Calculated properties

Task: estimate the HSE06 on r2SCAN+rVV10 geometries result for a substrate-free HfO2 film with a thickness of 4 cation layers, cut parallel to the (101) plane of the polar Pca21 crystal (polar axis along c, 1×2 supercell, 1 O²⁻ transferred from the negative to the positive surface per 73 Å²) (remark: not checked against measurements; it may have no barrier to the lower form; only metastable; the k-mesh can miss a band edge).
Answer: depth of the bulk conduction band minimum below the vacuum level of the positive polar face 1.67 eV and electron affinity of the P− face measured from the bulk E_C 1.70 eV

Task: estimate the r2SCAN+rVV10 result for a substrate-free ZrO2 film with a thickness of 2 cation layers, cut parallel to the (111) plane of the polar Pca21 crystal (polar axis ∥ c, adsorbate-free) (remark: not checked against measurements; the k-mesh can miss a band edge).
Answer: depth of the bulk conduction band minimum below the vacuum level of the positive polar face 2.69 eV and electron affinity of the P− face measured from the bulk E_C 3.04 eV